Simulation summary

* PdAuCuSn2(11-20) surface (P3m1), 8.9 Å film: DFT (r2SCAN) work function 4.56 eV
* WMoTe4 (Pmn21), two-dimensional crystal, 2 layers: DFT-LDA work function 4.71 eV
* CoNiGeSi(010) surface (Pmc21), 17.8 Å film: DFT (PBE) work function 4.29 eV
* NbSe2, two-dimensional crystal: DFT-LDA work function 5.78 eV
* Zr2Ag(001) surface (I4/mmm), 6.0 Å film: DFT (PBEsol) work function 3.85 eV
* WP2 (C2/m), (100) surface, 7.4 Å film: DFT (PBEsol) work function 4.74 eV
* FeB-type TiSi(100) surface (Pnma), 9.8 Å film: DFT (PBEsol) work function 3.03 eV
* Ti4C3N(11-20) surface (R-3m), 6.0 Å film: DFT (PBEsol) work function 3.58 eV